DFT results

Crystal  Case  Theory  Minimum Ag–Ru separation [Å]  net atomic charge of the Ag solute from Bader analysis [e]  Change in grain boundary normal expansion with respect to the clean boundary [Å]
Ag at the (11-24)[1-100] symmetric tilt grain boundary in hcp Ru  occupying Ru lattice sites, 1.55 solutes per nm²  r²SCAN  2.78  -0.10  0.04